DFT results

BEEF-vdW predicts that ScNb2Si in No. 123 has an energy of formation of -0.26 eV per atom.
HISS+SOC gives NaBiHf2O6 in Imm2 (-2% uniaxial strain along [001]) (remark: without LO-TO splitting) a top optical phonon of 831 cm⁻¹.
GW (G0W0@r²SCAN) gives K2Cd2OSe2 in No. 12 a theoretical band gap of 2.61 eV.
r²SCAN gives MnCo2Sn3 in No. 65 (+1% biaxial strain in the (100) plane) a lattice constant a of 5.500 Å, a lattice constant b of 8.937 Å, a lattice constant c of 4.406 Å, a density of 8.112 g/cm³, a mean distance to the nearest neighbour of 2.641 Å and a shortest distance from Sn to its first shell of neighbours of 2.623 Å.